formula	symmetry	system	theory	remark	result	experimental value
3R-CuRhO2	-	(0001) in-plane biaxial strain of +3.6%, no out-of-plane cell relaxation	PBE	-	energy difference ΔE with respect to the unstrained lattice 27.05 meV per atom; average in-plane normal stress (+ tensile, − compressive) 9.609 GPa	-
monoclinic Ti2W2Cu	Cm, monoclinic	-1% axial strain in the [010] direction	LDA	-	electronic DOS in a window of about ±0.2 eV centered on the Fermi energy 1.036 states/eV per atom	-
trigonal WMoS2Te2	P3m1, trigonal	-	optB86b-vdW	-	calculated Eg^dir 1.264 eV	-
GeSn3S5Se3	Pm	+1.6% biaxial strain in the (001) plane	optB88-vdW	-	mh* (harmonic average over directions) 0.561 m_0	-
rhombohedral Co6Cu	R-3m, rhombohedral	-	r²SCAN+rVV10	-	net magnetization 1.5 μB/atom	-
CuAu-I ordered InGaAs2	P-4m2	-	LDA	without LO-TO splitting	highest Γ-point phonon frequency 244 cm⁻¹	-
alpha-tin	-	(001) in-plane biaxial strain of +0.5%	LDA	-	calculated electronic band gap 0.0 eV	unstrained Sn (α, Fd-3m): band gap = 0.0 eV (0 K)
monoclinic SnGe3SSe3	Pm, monoclinic	+1.2% axial strain in the [010] direction	GW (G0W0@PBE)	-	calculated Eg^dir 1.175 eV	-
MgZnSe2	R3m	+3% uniaxial strain along [0001]	PET-OMAD-S+D3(BJ) (machine-learned potential)	-	atomic volume 24 Å3/atom	-
SiC	P3m1	+3% uniaxial strain along [0001]	PBEsol	-	a-axis lattice constant 3.073 Å; unit cell dimension c 12.98 Å; density 3.137 g/cc; average nearest-neighbor distance ⟨dNN⟩ 1.893 Å; shortest C–neighbor distance in the first coordination shell 1.893 Å; maximum distance from C to its first-shell neighbors 1.938 Å	unstrained SiC (6H, 15R and 3C mixture): density = 3.22 g/cm³ (ceramic, hot-pressed, mixed polytypes)
cubic MnPtGa	F-43m, cubic	fixed MnPtSb cell	r²SCAN	without LO-TO splitting	highest Γ-point phonon frequency 166 cm⁻¹	-
trigonal MgCd3Te4	P3m1, trigonal	+3% axial strain in the [11-20] direction	LDA	-	atomic volume 33 Å3/atom	-